Pt5Cr(101) (space group No. 123), d_slab = 10.6 Å by GGA-PBEsol (remark: doubtful) => specific surface energy 2.25 J/m^2
SnPt3(10-10) (space group No. 194), d_slab = 9.8 Å by HSE06 hybrid DFT => DOS near E_F (about ±0.2 eV) 0.456 states/eV per atom
AlB2P2As (space group C2), (100) surface, 5.1 Å film by r²SCAN+SOC => ionization potential 5.20 eV
Sc5SbTe5 (space group P-1) by r2SCAN meta-GGA => lattice parameter a 5.879 Å, b-axis lattice constant 7.171 Å, lattice constant c 8.268 Å
MnPbNa2Cl6 (space group No. 146), neutral Cl self-interstitial (Cl_{i}), supercell size: 30 atoms by DD-RSH-CAM => calculated largest gap near E_F 3.034 eV, calculated E_gap (HOMO-LUMO) 2.494 eV, total magnetic moment per cell 14 μB, highest spin moment of any atom 4.684 μB
Sn4AuNi2 (space group No. 166), Cd on the Au site (Cd_{Au}), 1 of 4 replaced by SOGGA => DOS near E_F (about ±0.4 eV) 0.394 states/eV per atom
Al2ZnNi5 (space group No. 65) by HSE06 hybrid DFT => DOS near E_F (about ±0.4 eV) 0.212 states/eV per atom
Zn3Pt (space group No. 221) by r2SCAN meta-GGA => lattice parameter a 3.823 Å